Compound; Space group; Method; Remark; LaAlO₃–LuAlO₃ mixing energy (Pm3̄m endmembers as reference) [meV atom⁻¹]
Al₄LaLu₃O₁₂; Im3̄m; HISS; doubtful: it includes the strain energy of another functional's geometry; 6.201